Computed values

At the LDA level, the neutral hydrogen interstitial in CsCl2 (space group I4/mmm, No. 139) (30-atom supercell) shows a total magnetization of the cell of 1 Bohr magnetons. According to PBEsol+DMFT, IrCo2Al3 (space group P4/mmm, No. 123) has a largest persistent d-electron local moment in the paramagnet of 0.203 Bohr magnetons and a largest instantaneous d-shell magnetic moment of 1.331 Bohr magnetons. At the HSE06 level, a neutral aluminum-on-zirconium antisite defect in Zr3Ir2RhAl3 (space group P31m, No. 157) (27-atom host supercell, chemical potentials taken from the elemental phases) (remark: doubtful: it includes the strain energy of another functional's geometry) shows an E_f of 1.05 eV. According to GW (G0W0 from PBE), the (001) ordered BaSe0.5Te0.5 surface (space group Pmmn, No. 59) (d_slab = 9.6 Å) has a calculated smallest direct gap of 3.245 eV.